Q: What does LDA give for a sheet of MgSn3O4 [I4mm] (2 layers) (remark: doubtful)?
A: The electron affinity is 2.87 eV.

Task: estimate the PBE result for a sheet of LuInAsCl (remark: doubtful).
Answer: electron affinity 3.16 eV

Task: estimate the MS2 result for a (110)-oriented surface of B1 cesium chloride (9.7 Å thick film).
Answer: electron affinity 0.84 eV

Task: estimate the PBE+D3(BJ) result for a sheet of HfSnS3Se [Cm] (1 layer) (remark: doubtful).
Answer: electron affinity 6.23 eV

Task: estimate the HSE06@PBE result for neutral $\mathrm{Se_{S}}$ in a sheet of GeSSe (calculated in a cell of 48 atoms) (remark: doubtful).
Answer: electron affinity 5.77 eV

Q: What does r²SCAN give for a (110)-oriented surface of tetragonal lanthanum vanadate (10.5 Å thick film)?
A: The electron affinity is 4.17 eV.

Q: What does LAK give for a (10$\bar{1}$1)-oriented surface of BaCd$_2$P$_2$ [P$\bar{3}$m1, #164] (6.9 Å thick film)?
A: The electron affinity is 2.11 eV.

Q: What does LDA give for a sheet of Bi2Te3 [R-3m] (1 layer)?
A: The electron affinity is 4.56 eV.
Experimentally, Bi2Te3 (R-3m) has an electron affinity of 5.2 eV.

Task: estimate the HSE06@PBE result for a (110)-oriented surface of orthorhombic tridymite (silica) [C222$_1$, #20] (8.7 Å thick film).
Answer: electron affinity 2.60 eV
In experiments on SiO2 (amorphous), the electron affinity is 0.9 eV (300 K, approximate).

Q: What does PBE give for a (11$\bar{2}$0)-oriented surface of CuPt-ordered Al$_{0.5}$Ga$_{0.5}$As [R3m, #160] (6.1 Å thick film)?
A: The electron affinity is 4.84 eV.

Task: estimate the LDA result for an ultrathin sheet of InGa$_2$Se$_3$ (remark: doubtful).
Answer: electron affinity 4.36 eV

Q: What does HSEsol give for a (11$\bar{2}$0)-oriented surface of YAlN$_2$ [P3m1, #156] (6.9 Å thick film)?
A: The electron affinity is 1.71 eV.